Calculated properties

r²SCAN+rVV10 gives the calcium hafnium thorium bromide Ca₂HfThBr₁₂ in #25 (remark: doubtful: it includes the strain energy of another functional's geometry) an excess enthalpy over a mechanical mixture of Pmma CaThBr₆ and Pmma CaHfBr₆ of 16.60 meV atom⁻¹.